| Compound | Symmetry | Case | Functional | Result |
|---|---|---|---|---|
| CSi$_{5}$ | P3m1, trigonal | - | PET-MAD-S 1.6 (machine-learned potential) | formation energy per atom 0.26 eV atom⁻¹ |
| Ba$_{3}$Ti$_{2}$SnO$_{9}$ | Cmm2, orthorhombic | ε_[010] = +2.4%, uniaxial | r²SCAN | longest O bond length in the first coordination shell 2.097 angstrom; average lateral strain -0.624 % |
| Ni$_{3}$Ag$_{3}$Sn$_{2}$ | Pm, monoclinic | +1% isotropic strain within the (001) plane | PBEsol | DOS within ~0.2 eV of E$_{F}$ 0.524 states/eV per atom; strain energy E$_{s}$ 1.825 meV atom⁻¹; half-trace of the in-plane stress tensor (compression negative) 1.978 GPa |
| K2TaSbO6 | Fm-3m | - | LDA | relative permittivity ε$_{r}$ (electronic contribution, averaged over directions) 4.531; static refractive index n(0) averaged over directions 2.128; optical anisotropy Δn (n$_{e}$ − n$_{o}$) 0.000 |